With HSE, we obtain for Cl6CoPt (C2/c) a computed direct gap E_g^dir of 3.17 eV and a computed fundamental gap including spin–orbit effects of 3.14 eV.
With HSE, we obtain for RbAg3TiSe4 (P-43m) a computed direct gap E_g^dir of 2.77 eV and a computed fundamental gap including spin–orbit effects of 2.12 eV.
With HSE, we obtain for Ni3Si2O5(OH)4 (P31m) a computed direct gap E_g^dir of 4.53 eV.
Calculations on AcFePuO6 (P312) with HSE yield a computed direct gap E_g^dir of 2.58 eV.
With HSE, we obtain for C28H20Cl6FeN4 (P-1) a computed direct gap E_g^dir of 3.14 eV and a computed fundamental gap including spin–orbit effects of 3.09 eV.
Calculations on C6Cs2MnN6Na (P21/c) with HSE yield a computed direct gap E_g^dir of 2.58 eV.
Calculations on AsCdClZn (R3m) with HSE yield a computed direct gap E_g^dir of 0.16 eV, a computed fundamental gap including spin–orbit effects of 0.06 eV and a computed minimum direct band gap with spin-orbit coupling of 0.06 eV.
Calculations on Cl8IPa2 (C2/m) with HSE yield a computed direct gap E_g^dir of 0.86 eV.
Calculations on CaRb2S4Th (P2/m) with HSE yield a computed direct gap E_g^dir of 3.27 eV, a computed fundamental gap including spin–orbit effects of 3.18 eV and a computed minimum direct band gap with spin-orbit coupling of 3.25 eV.
With HSE, we obtain for C16H15ClN2O (P-1) a computed direct gap E_g^dir of 2.46 eV and a computed fundamental gap including spin–orbit effects of 2.45 eV.
Calculations on Cl4F2Rb2W (C2/m) with r2SCAN+U+rVV10 yield a computed direct gap E_g^dir of 2.09 eV and a computed fundamental gap including spin–orbit effects of 1.99 eV.
Calculations on InWO4 (P21/c) with HSE yield a computed direct gap E_g^dir of 1.23 eV.